DFT results

* ZB AsGa, diffusion of interstitial beryllium, path: the lowest for long-range travel, charge +2: r2SCAN meta-GGA (remark: this method missed its lab check) migration barrier at a hydrostatic volumetric strain of -1.5% 0.732 eV, migration barrier at a hydrostatic volumetric strain of +1.5% 0.742 eV, migration energy at -2% biaxial strain in the (001) plane for the most favorable orientation 0.709 eV, E<sub>m</sub> under [110] uniaxial stress at -1% strain (most favourable orientation) 0.720 eV, E<sub>m</sub> under [110] uniaxial stress at +1% strain (most favourable orientation) 0.717 eV
* α-BeO, diffusion of interstitial helium, path: the lowest for long-range travel along one line, charge 0: r2SCAN meta-GGA (remark: a rival form or path lies close; not checked against measurements) migration barrier at a hydrostatic volumetric strain of -1.5% 1.882 eV, migration barrier at a hydrostatic volumetric strain of +1.5% 1.790 eV, E<sub>m</sub> at -2% biaxial (001) in-plane strain 2.176 eV, E<sub>m</sub> at +2% biaxial (001) in-plane strain 1.533 eV, activation energy for migration with uniaxial stress along [100] giving -1% strain 1.893 eV, activation energy for migration with uniaxial stress along [100] giving +1% strain 1.771 eV
* cubic InP (F-43m), diffusion of interstitial antimony, path: the lowest for long-range travel, charge +3: r2SCAN meta-GGA (remark: a rival form or path lies close; this method missed its lab check) migration barrier at a hydrostatic volumetric strain of -1.5% 0.814 eV, migration barrier at a hydrostatic volumetric strain of +1.5% 0.845 eV, migration energy at -2% biaxial strain in the (001) plane for the most favorable orientation 0.720 eV, migration energy at +2% biaxial strain in the (001) plane for the most favorable orientation 0.795 eV, E<sub>m</sub> under [110] uniaxial stress at -1% strain (most favourable orientation) 0.777 eV, E<sub>m</sub> under [110] uniaxial stress at +1% strain (most favourable orientation) 0.788 eV
* W (Im-3m), tungsten-vacancy-assisted migration of tungsten-site zirconium, path: the lowest for long-range travel: GGA-PBEsol (remark: this method missed its lab check) migration barrier at a hydrostatic volumetric strain of -1.5% 1.785 eV, migration barrier at a hydrostatic volumetric strain of +1.5% 1.748 eV, migration energy at -2% biaxial strain in the (110) plane for the most favorable orientation 1.706 eV, migration energy at +2% biaxial strain in the (110) plane for the most favorable orientation 1.703 eV, E<sub>m</sub> under [100] uniaxial stress at -1% strain (most favourable orientation) 1.756 eV, E<sub>m</sub> under [100] uniaxial stress at +1% strain (most favourable orientation) 1.750 eV